Calculated properties

compound, method, remark, result
CoAl(110) in contact with ZrO2(210) (polar orthorhombic hafnia structure), r2SCAN+rVV10, this method failed a lab check: a work of adhesion's change between two substrates, separation work 1.35 J/m2; interfacial work of adhesion (bounded above by 2γ of the metal) 1.35 J/m2; contact angle θ 120 °
NbN(10-10) [P-6m2]/Pd(100) [Fm-3m], r2SCAN+rVV10, -, ideal work of separation (W_sep) 2.72 J/m2; shortest interatomic distance across the interface 2.03 Å; contact potential difference Φ(film) − Φ(substrate) 0.356 eV
Fm-3m CaS(100) on I4/mmm K2HgO2(001), r2SCAN+rVV10, -, ideal work of separation (W_sep) 0.546 J/m2; shortest interatomic distance across the interface 2.88 Å; dipole potential step across the interface 2.84 eV
Pm-3n V3Si(110) on F-43m CdS(110), r2SCAN+rVV10, this method failed a lab check: work of separation, ideal work of separation (W_sep) 2.67 J/m2